Computed values

gaseous MoCl5(hmds) (name: (bis(trimethylsilyl)amido)pentachloromolybdenum) was studied in ωB97M-V//ωB97X-D3(BJ) (remark: not checked against measurements; the ion is at best metastable), where its adiabatic IE with rearrangement upon ionization equals 7.54 eV.
Within ωB97M-V/SMD//B3LYP-D4, intermediate 2 for water attack cleaving the Si–O bond of Si(OH)2F–OSiH3, a cluster model of SiO2, in aqueous solution (2 further explicit waters, in pure water, associative path; at this point: adduct) is found to have a Si(central)–O(leaving) Wiberg index of 0.48, an IAO atomic charge at the Si centre of 1.91 e and an intrinsic atomic orbital (IAO) charge of the departing oxygen of -0.97 e.
A Zn atom (bonded to 5 O; to 4 O without the defect; 2.34 Å from the defect) at interstitial H (charge -1; as a hydroxyl; nearest metals Zn at 2.3 Å, Zn at 2.4 Å, In at 2.6 Å, Ga at 2.6 Å and Ga at 2.7 Å) in amorphous In-Ga-Zn oxide (In:Ga:Zn = 2:3:1) was studied in HSE06 on r2SCAN geometries (remark: such values missed their lab check; a learned potential made the glass; metals trap two of the electrons, and in HSE06 such forms are almost never as stable as charge +1; includes a lasting rearrangement of the glass), where its C_Q (e²qQ/h) of ⁶⁷Zn equals -9.1 MHz.
The reaction C=C + HBr → C(Br)-CH of one molecule with one C=C bond in hydrogenated amorphous carbon with 36 atomic percent hydrogen (simulated as C96H54) (at one 1.34 Å bond picked as typical, with the attacked C bonded to 1 H and 2 C, and the double bond's other C to 3 C at angles of 114° and 123° to the bond) was studied in rev-vdW-DF2 on r2SCAN+rVV10 geometries (remark: barely checked against measurements; the glass is a bond-switching model; probably about 0.2 eV too low, to judge by coupled cluster on molecules; the highest of 2 saddles), where its saddle-point energy (isolated molecule + pristine glass taken as zero) equals 1.59 eV.
Within binary-encounter-Bethe (BEB) theory on G0W0 levels//ωB97X-D3(BJ), gaseous Si(NHSiMe3) (name: (trimethylsilylamido)silicon) (remark: not checked against measurements) is found to have an electron energy at the ionization cross section maximum of 65 eV.
Within r2SCAN on HSE06 geometries, B on Al's site next to Y on Al's site in wurtzite AlN (P63mc) (charge +1, spin 1/2, about Cs symmetry, nucleus: Y with 5 N at 2.15 to 2.96 Å, part of the defect, 2.96 Å from the atom with the most spin) is found to have a net spin within the atom's Voronoi cell of 0.000 electrons.
Within r2SCAN+rVV10//rev-vdW-DF2, RuCl2(CO)3* dissociating into RuCl(CO)3* and Cl* on Ru/Si-terminated RuSi (CsCl type) (110) precovered with 16.5 Ru per square nanometre (0.97 nm² cell) (remark: the same calculation in rev-vdW-DF2 missed its lab check on clean surfaces' barriers; the program warned about an electronic state; an adsorbed state may be short-lived; it may split as it lands; no saddle, as the path falls straight to the products; further bonds break past the saddle; the top lies below the separated reactants or products) is found to have an energy of the highest point on the proposed path relative to the adsorbed reactant of -0.10 eV.
Within rev-vdW-DF2, the reaction SiH4* + F* → SiH3* + HF* on Si-terminated PtSi(011) (axes b < a < c) precovered with 5.1 F per nm² (1.58 nm² cell) (remark: this method missed its lab check on clean surfaces' barriers; the barrier may be too high, as the path starts above the reactants' lowest state) is found to have a reverse reaction barrier with respect to separately adsorbed products of 1.48 eV and a ΔΔE_TS (covered − clean, each vs. gas phase) of 1.02 eV.